Mg3CuO4 (Pm-3m); r2SCAN-L; volume: 9.2 Å³ per atom
UCuPO (P4/nmm), (100) slab, slab thickness = 5.6 Å; rVV10; surface energy: 1.56 J/m²
CuGa₂AsSe₂ (I4̄m2), Bi atom occupying a Se lattice site, substitution level 1/10; r2SCAN meta-GGA; net spin moment of the cell: 1 μB; largest spin moment on one atom: 0.183 μB
Cu₂CdSnTe₄ (I4̄2m), Mn atom occupying a Cu lattice site, x_Mn = 25%; r2SCAN meta-GGA; lattice constant a: 6.325 Å; lattice constant c: 12.57 Å; mean distance from the doped site to its 4 nearest neighbours: 2.720 Å; change in volume per atom: 3.895 %
LaPtNiAl (R3m), Ga atom occupying an Al lattice site, substitution level 1/8; r2SCAN+SOC; density of states within about 0.4 eV of the Fermi level: 0.554 states/eV per atom
Sr₂MgS₂I₂ (I4/mmm); r2SCAN meta-GGA; bulk modulus: 37 GPa
IrAl₃ (P6₃/mmc), In atom occupying an Ir lattice site, x_In = 25%; DFT-LDA; density of states within about 0.4 eV of the Fermi level: 0.221 states/eV per atom
MoSSe (Pmmn), ultrathin sheet, 1 monolayer; r2SCAN+D3(BJ); ionization potential: 5.81 eV
Cs₃RbNa₂As₂ (P3m1), (112̄0) slab, slab thickness = 13.5 Å; WC; ionization potential: 1.65 eV
Al₆PAs₅ (C2); HISS; calculated smallest direct gap: 2.402 eV; hole mass (harmonic mean over directions): 0.280 m_e
Y₂AuP₂O (C2/m), (110) slab, slab thickness = 3.8 Å; SG4 (remark: doubtful: it includes the strain energy of another functional's geometry); surface energy: 1.03 J/m²
CsH (P6₃/mmc), neutral Cs vacancy, supercell of 36 atoms, under cesium-rich conditions; HSE06 hybrid DFT (remark: doubtful: it includes the strain energy of another functional's geometry); formation energy: 3.14 eV